At the HSEsol level, BiSbAs₂ in R3m (+0.5% uniaxial strain parallel to [11̄00]) shows an average DOS within approximately ±0.2 eV of the Fermi level of 0.099 states/eV per atom.
At the DFT (LDA) level, PbAuNi₂ in Fm3̄m shows a bulk modulus of 171 GPa.
At the DFT (r2SCAN) level, MoNbCu3Al3 in P4mm shows a ρ of 6.719 g/cm3, a mean NN distance of 2.617 Å, a unit-cell edge length a of 3.771 Å, a c-axis lattice parameter of 8.003 Å and an average of the 12 shortest interatomic distances from the Mo site of 2.730 Å.
At the r2SCAN+D4 level, LaAsO₄ (lanthanum arsenate) in I4₁/amd (keeping the InAsO₄ lattice) shows an orientationally averaged electronic relative permittivity εr,∞ of 3.563, a static refractive index n(0) averaged over directions of 1.888 and an optical anisotropy Δn (ne − no) of 0.038.
According to PET-MAD-S 1.6 (machine-learned potential), AuSr₂P in R3̄m has a lowest optical phonon frequency at Γ (imaginary shown as negative) of 54.90 cm^-1, a mean phonon thermal conductivity κph at a temperature of 300 K of 1.263 W/m-K, a κL (⊥ c, 300 K) of 1.307 W/m-K, a lattice contribution to the c-axis thermal conductivity at 300 K of 1.173 W/m-K and a mean κ_lat of the monoisotopic crystal at T = 300 K of 1.263 W/m-K.
According to PET-OMat-S (machine-learned potential), Sr₃PCl₃ in Pm3̄m has a lowest optical phonon frequency at Γ (imaginary shown as negative) of 60.20 cm^-1, a mean phonon thermal conductivity κph at a temperature of 300 K of 3.278 W/m-K and a mean κ_lat of the monoisotopic crystal at T = 300 K of 3.291 W/m-K.
According to hybrid DFT (HSE06), NaCd2InSe3S in Cm has a calculated lowest direct band-gap energy E_dir of 2.024 eV.
At the DFT (PBEsol) level, Pt₃W₂ in I4/mmm shows a calculated energy gap of 0.00 eV.
According to DFT (PBEsol), SnYN₂ in R3̄m has a lowest optical phonon frequency at Γ (imaginary shown as negative) of 55.48 cm^-1.
According to DFT (PBEsol), Mn₂YbSb₂ in P3̄m1 (remark: not the ground state) has a lowest optical phonon frequency at Γ (imaginary shown as negative) of 71.62 cm^-1.
At the EAM (force field) level, Al₃Ni₅ in Cmmm ((010) plane strained biaxially by +3%) shows a cell volume per atom of 11.5 A^3/atom.
According to DFT (PBEsol), SnCa₂Se₃ in P3̄m1 (remark: without LO-TO splitting) has a top zone-centre optical mode of 246 cm^-1.